First-principles data

In experiments on MnMoO4 (C2/m), the density is 4.05 g/cm³. With r²SCAN, we obtain for MnMoO4 (manganese(II) molybdate) (I4_1/a) a ρ of 5.26 g cm⁻³, a decomposition energy (negative if stable) of 52 meV atom⁻¹ and an energy of cohesion of 5.48 eV atom⁻¹.
With GGA-PBE, we obtain for ClCs2K (I-42d) a ρ of 1.65 g cm⁻³, an energy of cohesion of 1.83 eV atom⁻¹ and a total DOS at the Fermi energy of 0.49 per eV per atom.
With r²SCAN+rVV10, we obtain for Au6Cs2LiSc (Fm-3m) a ρ of 9.11 g cm⁻³, a decomposition energy (negative if stable) of 380 meV atom⁻¹, an energy of cohesion of 3.16 eV atom⁻¹ and a total DOS at the Fermi energy of 0.00 per eV per atom.
With r²SCAN+rVV10, we obtain for MnSiY (P4/nmm) a ΔEf of -0.69 eV atom⁻¹.
With r²SCAN+U, we obtain for K2CrHCl4 (P4/mmm) a calculated energy gap of 2.17 eV.
Calculations on B4Ir9La3Pb2 (P6/mmm) with r²SCAN yield a ρ of 14.77 g cm⁻³ and a total DOS at the Fermi energy of 0.41 per eV per atom.
With r²SCAN, we obtain for Ga2InRb (Imm2) a ρ of 4.96 g cm⁻³, a decomposition energy (negative if stable) of 41 meV atom⁻¹, an energy of cohesion of 2.40 eV atom⁻¹ and a total DOS at the Fermi energy of 0.00 per eV per atom.
With r²SCAN, we obtain for Cu3In4N5Sr8 (Immm) a ΔEf of -0.63 eV atom⁻¹.